Computed values

Ru2Si in C2/m, no. 12, (100) face, 9.7-Å-thick slab; HSE06 (remark: doubtful: it includes the strain energy of another functional's geometry); E_surf 3.0 J m-2
Co5Al in P-62m, no. 189, (10-10) face, 14.9-Å-thick slab; EAM (force field); E_surf 2.3 J m-2